Calculated properties

Calculations on Fe5Ti3P4 (Pm) with DFT (r2SCAN) yield a theoretical density of 6.22 g/cm^3, an E_hull (compound itself excluded from the hull) of 27 meV per atom, an atomization energy per atom of 5.05 eV atom⁻¹ and a density of states at the Fermi energy of 0.42 per eV per atom.
With hybrid DFT (HSE06), we obtain for InGeSe3 (P-31m) a Nv*K* for holes (HSE06) of 6.8, a minimum effective mass of holes over all directions at the HSE06 level of 0.40 m_0, a HSE06-calculated hole mass mh along the highest-mass direction of 1.95 m_0, a smallest HSE06-calculated vertical energy distance from the hole band to the next band near the VB edge of 0.13 eV, an assured HSE06 complexity factor for holes of 6.8 and an assured valence-band density of states effective mass at the HSE06 level of 3.04 m_0.
Calculations on the (01-14) surface of MgZr5Ru6 (P-3m1) with DFT (r2SCAN) yield a work function Φ of 4.2 eV.
Calculations on RbCr3O8 (C2/m) with HSE06, on the structure from r2SCAN+U, of the electrons alone, at long wavelengths yield a Δn of 0.237 and a RI of 1.883.
With G₀W₀@r2SCAN, we obtain for PdTa2 (Fmmm) an inelastic lifetime τ of 2 eV electrons in the G0W0 approximation of 7.8 fs, a G₀W₀ IMFP for 2 eV electrons of 5.0 nm, a G₀W₀ IMFP for 5 eV electrons of 0.9 nm, a G0W0 quasiparticle lifetime of holes 2 eV below the Fermi level of 5.5 fs and a G0W0 hole inelastic mean free path at 2 eV of 1.7 nm.
Calculations on ScBiS3 (R3c) with HSE06 with spin-orbit coupling yield a Rashba character of the spin texture around the conduction band minimum in HSE06 of 0.00 %.
With DFT (r2SCAN), we obtain for perovskite thallium manganese fluoride a theoretical density of 6.94 g/cm^3, an E_hull (compound itself excluded from the hull) of -25 meV per atom and an atomization energy per atom of 4.13 eV atom⁻¹. As measured, it has a density of 6.79 g/cm³ (cubic perovskite).
With r2SCAN, with independent particles, we obtain for In5CuCa (P4/mmm) a k (film, λ = 365 nm) of 3.18 and a n_film(365 nm) of 1.04.
Calculations on Cu2CdSiTe2S2 (C2) (gap: HSE06, wavelength: 589, thickness: 500) with r2SCAN with independent particles and HSE06's gap, at long wavelengths yield a long-wavelength refractive index (IPA) of 2.80 and a static birefringence Δn (IPA) of 0.110.
With r2SCAN+rVV10, we obtain for La2Sb (I4/mmm) (wavelength: 520, thickness: 10) a minimum plasma frequency over polarization directions of 1.71 eV, a median-to-maximum ratio of the plasma frequencies along the three principal axes of 1, an optical reflectance for 520 nm light of 41 %, a plasmonic figure of merit −ε′/ε″ at 520 nm of 0.00, a CIELAB L* of 71 and a CIELAB a* of 0.00.
Calculations on ErSeI (Pmmn) with Boltzmann equation in r2SCAN+rVV10 yield an off-diagonal share of the lattice thermal conductivity at 300 K from r2SCAN Boltzmann transport of 2.06 %, a ratio of maximum to minimum directional lattice thermal conductivity at 300 K from the Boltzmann transport equation with the r2SCAN functional of 7.32, a worst-direction phonon thermal conductivity kph at 300 K (Boltzmann transport, r2SCAN) of 0.57 W/m·K, an average phonon linewidth-to-frequency ratio at 300 K from the Boltzmann transport equation with r2SCAN of 1.41 % and an average κ_lat (r2SCAN+vdW, 300 K) of 2.7 W/m·K.
Calculations on Pd4SrP2 (P4_2/mnm) with anisotropic Eliashberg theory in r2SCAN yield a r2SCAN superconducting critical temperature from the anisotropic Eliashberg equations with any spin–orbit coupling (SOC) correction applied of 0.6 K.